{"compound": "NaAu4Ga2(10-2) surface", "space_group": "P2_1/c, monoclinic", "method": "DFT-r2SCAN", "surface energy [J/m2]": 0.7}
{"compound": "cubic Laves phase YCo2(100) surface", "method": "DFT-r2SCAN", "surface energy [J/m2]": 1.6}
{"compound": "AgPtPS2(010) surface", "space_group": "Cmc2_1, orthorhombic", "method": "r2SCAN+rVV10", "surface energy [J/m2]": 0.8}
{"compound": "Ti3Nb3Sn2(0001) surface", "space_group": "R32, rhombohedral", "method": "DFT-r2SCAN", "surface energy [J/m2]": 1.9}
{"compound": "Ca7Ge3N2(021) surface", "space_group": "Cmmm, orthorhombic", "method": "DFT-r2SCAN", "surface energy [J/m2]": 0.9}
{"compound": "Sc4GaS3(10-11) surface", "space_group": "P6_3/mmc, hexagonal", "method": "DFT-r2SCAN", "surface energy [J/m2]": 0.9}
{"compound": "HfZrSb", "space_group": "Pnma", "system": "(210) surface", "method": "DFT-r2SCAN", "surface energy [J/m2]": 1.4}
{"compound": "Ba6Mg23(111) surface", "space_group": "Fm-3m, cubic", "method": "DFT-r2SCAN", "surface energy [J/m2]": 0.6}